Computed values

DFT-r2SCAN gives BeZnPb₂As₄ (#82) (remark: without spin-orbit coupling) a computed bandgap of 0.0 eV.